Simulation summary

At the HSE06 level, an interstitial platinum atom (Pt_i) in diamond cubic elemental silicon [Fd-3m] (charge +1, spin 1/2, about C2h symmetry, nucleus: Pt with 6 Si at 2.38 to 2.43 Å, part of the defect, 2.38 Å from the atom with the most spin) (remark: probably depends on the cell's size) shows a spin density integrated over the atom's Voronoi cell of 0.078 electrons, an integrated s spin density inside the atomic PAW sphere of -0.001 electrons, an atomic p spin population ρp (PAW sphere) of -0.001 electrons and a d-projected spin magnetization within the atom's PAW sphere of 0.087 electrons.